Relaxed structures from a DFT study of Ag on Ga's site in InGaAs2 (P-4m2)

They can include metastable forms and reference structures, such as a clean host or a free molecule. Learned potentials proposed many of the starting structures, and made any amorphous part.

A periodic cell (AgAs128Ga63In64, charge -2), relaxed in r2SCAN:
256
Lattice="-16.6121 0 11.8449 16.6121 0 11.8449 0 16.6121 -11.8449" pbc="T T T"
As 0.013 14.546 -10.237
Ga -2.062 14.551 -8.883
Ga 2.076 14.501 -8.818
As 2.076 16.533 -7.516
In 0 8.297 -5.914
In -4.147 12.462 -5.925
In 0.004 12.457 -5.913
In 4.147 12.457 -5.913
In -8.303 16.61 -5.924
In 0.04 16.574 -5.944
In 4.111 16.574 -5.944
As 0.001 6.225 -4.312
As -4.154 10.384 -4.325
As -0.002 10.375 -4.317
As 4.154 10.375 -4.317
As -8.295 14.527 -4.334
As -4.149 14.538 -4.327
As -0.016 14.524 -4.303
As 4.167 14.524 -4.303
As 8.301 14.538 -4.327
Ga -6.23 10.383 -2.961
Ga -2.078 10.374 -2.955
Ga 2.076 10.369 -2.951
Ga 6.23 10.374 -2.955
Ga -10.368 14.535 -2.971
Ga -6.221 14.535 -2.967
Ga -2.078 14.52 -2.951
Ga 2.076 14.524 -2.964
Ga 6.23 14.52 -2.951
Ga 10.373 14.535 -2.967
Ga 2.076 6.205 -2.931
As -2.075 8.301 -1.595
As 2.076 8.297 -1.587
As -2.086 12.448 -1.588
As 6.237 12.448 -1.588
As -6.231 12.459 -1.597
As 2.076 12.451 -1.593
As -10.372 16.597 -1.619
In -0.039 0.042 0.023
In -0.039 4.112 0.023
In -8.302 8.312 0.009
In -4.151 8.299 0.003
In -0.001 8.286 0.017
In 4.153 8.286 0.017
In 8.303 8.299 0.003
In -12.46 12.479 0.017
In -8.309 12.466 0.003
In -4.159 12.453 0.009
In -0.003 12.455 0.003
In 4.154 12.455 0.003
In 8.31 12.453 0.009
In 12.461 12.466 0.003
As -4.218 2.077 1.591
As -0.079 2.077 1.594
As 4.231 2.077 1.594
As -8.309 6.227 1.598
As -4.15 6.223 1.599
As 0.013 6.219 1.608
As 4.138 6.219 1.608
As 8.301 6.223 1.599
As -12.462 10.382 1.6
As -8.308 10.388 1.604
As -4.152 10.377 1.605
As 0.001 10.384 1.6
As 4.15 10.384 1.6
As 8.304 10.377 1.604
As 12.46 10.388 1.604
As -12.474 14.546 1.608
As -8.311 14.542 1.599
As -4.152 14.538 1.598
As 0 14.541 1.595
As 4.151 14.541 1.595
As 8.303 14.538 1.598
As 12.463 14.542 1.599
Ga -2.112 2.077 2.896
Ag 2.077 2.076 2.962
Ga -6.227 6.223 2.956
Ga -2.062 6.214 2.961
Ga 6.213 6.214 2.961
Ga 2.076 6.264 3.027
Ga -10.39 10.386 2.967
Ga -6.23 10.383 2.961
Ga -2.071 10.379 2.967
Ga 2.076 10.42 2.971
Ga 6.222 10.379 2.967
Ga 10.382 10.383 2.961
Ga 14.541 10.386 2.967
Ga -6.234 14.542 2.956
Ga -2.074 14.539 2.961
Ga 6.226 14.539 2.961
Ga 10.385 14.542 2.956
Ga -10.399 14.551 2.961
Ga 2.076 14.555 2.962
As -2.067 0.014 4.315
As -2.067 4.139 4.315
As 6.218 4.139 4.315
As -6.231 4.151 4.323
As 2.076 4.232 4.329
As -10.386 8.304 4.325
As -6.225 8.305 4.318
As -2.071 8.302 4.324
As 6.223 8.302 4.324
As 10.376 8.305 4.318
As 2.076 8.371 4.332
As -14.536 12.394 4.332
As -10.39 12.463 4.324
As -6.236 12.461 4.318
As -2.075 12.461 4.325
As 2.076 12.491 4.328
As 6.226 12.461 4.325
As 10.387 12.461 4.318
As 14.541 12.463 4.324
In -4.134 0 5.906
In 8.285 0 5.906
In -12.46 4.149 5.936
In -8.303 4.155 5.92
In -4.134 4.153 5.906
In 0.04 4.191 5.9
In 4.111 4.191 5.9
In 8.285 4.153 5.906
In 12.454 4.155 5.92
In -12.461 8.297 5.931
In -8.301 8.311 5.914
In -4.147 8.304 5.92
In 0.004 8.308 5.932
In 4.147 8.308 5.932
In 8.298 8.304 5.92
In 12.452 8.311 5.914
In -8.314 12.462 5.92
In -4.16 12.454 5.914
In 0 12.469 5.931
In 4.151 12.469 5.931
In 8.311 12.454 5.914
In -4.158 16.61 5.92
As -12.462 2.077 7.537
As -8.298 2.077 7.516
As -4.145 2.077 7.51
As 0.006 2.077 7.478
As 4.145 2.077 7.478
As 8.296 2.077 7.51
As 12.45 2.077 7.516
As -12.462 6.225 7.533
As -8.295 6.238 7.511
As -4.149 6.227 7.518
As -0.016 6.241 7.542
As 4.167 6.241 7.542
As 8.301 6.227 7.518
As 12.447 6.238 7.511
As -8.307 10.384 7.52
As -4.154 10.382 7.52
As -0.002 10.39 7.528
As 4.154 10.39 7.528
As 8.305 10.382 7.52
As -4.165 14.527 7.511
As 0.001 14.54 7.533
As 4.15 14.54 7.533
Ga 2.076 2.077 8.846
Ga -14.536 2.077 8.922
Ga -10.372 2.077 8.887
Ga -6.216 2.077 8.874
Ga -2.053 2.077 8.854
Ga 6.204 2.077 8.854
Ga 10.368 2.077 8.874
Ga 14.523 2.077 8.887
Ga -10.368 6.23 8.874
Ga -6.221 6.231 8.878
Ga -2.078 6.245 8.894
Ga 2.076 6.241 8.881
Ga 6.23 6.245 8.894
Ga 10.373 6.231 8.878
Ga 14.52 6.23 8.874
Ga -6.23 10.383 8.884
Ga -2.078 10.392 8.89
Ga 2.076 10.397 8.893
Ga 6.23 10.392 8.89
Ga -2.093 14.535 8.874
Ga 2.076 14.56 8.913
As -6.223 -0.002 10.24
As -2.073 0.002 10.235
As 2.076 0.002 10.231
As 6.225 0.002 10.235
As 10.374 -0.002 10.24
As -10.372 4.168 10.226
As -6.223 4.155 10.24
As -2.073 4.151 10.235
As 2.076 4.151 10.231
As 6.225 4.151 10.235
As 10.374 4.155 10.24
As 14.523 4.168 10.226
As -10.386 8.301 10.25
As -6.231 8.306 10.247
As 10.383 8.306 10.248
As -6.229 12.459 10.248
As -2.075 12.464 10.25
As 6.227 12.464 10.25
As -2.089 16.597 10.226
As -14.536 4.146 10.289
As -2.086 8.317 10.257
As 2.076 8.315 10.252
As 6.237 8.317 10.257
As 2.076 12.468 10.258
In -8.305 0.005 11.836
In -4.144 0.001 11.837
In 0.003 0 11.832
In 4.148 0 11.832
In 8.296 0.001 11.837
In 12.456 0.005 11.836
In -8.305 4.148 11.836
In 12.456 4.148 11.836
In -4.144 4.152 11.837
In 0.003 4.153 11.832
In 4.148 4.153 11.832
In 8.296 4.152 11.837
In -0.003 8.31 11.847
In 4.154 8.31 11.847
In -12.422 0.041 11.867
In -12.422 4.112 11.867
In -4.159 8.312 11.853
In -0.001 12.479 11.862
As -8.242 2.077 13.436
As -4.122 2.077 13.439
As 0.009 2.077 13.437
As 4.143 2.077 13.437
As 8.274 2.077 13.439
As -4.152 6.227 13.442
As 0 6.225 13.44
As 4.151 6.225 13.44
As 0.001 10.382 13.445
Ga -10.349 2.077 14.74
Ga -6.193 2.077 14.797
Ga -2.058 2.077 14.805
Ga 2.076 2.077 14.806
Ga 6.209 2.077 14.805
Ga 10.344 2.077 14.797
Ga -6.234 6.223 14.801
Ga -2.074 6.227 14.806
Ga 2.076 6.21 14.807
Ga 6.226 6.227 14.806
Ga 2.076 10.345 14.816
As -10.394 0.014 16.16
As -6.229 0.002 16.168
As -2.072 0.001 16.173
As 2.076 0.01 16.176
As 6.224 0.001 16.173
As 10.381 0.002 16.168
As 2.076 4.143 16.176
As -6.229 4.151 16.168
As -2.072 4.152 16.173
As 6.224 4.152 16.173
As -2.075 8.304 16.17
As 2.076 8.274 16.173
In 0 0.004 17.781
In 4.152 0.004 17.78
In 0 4.149 17.781
As 0.001 2.077 19.382
As 2.076 0.007 22.134
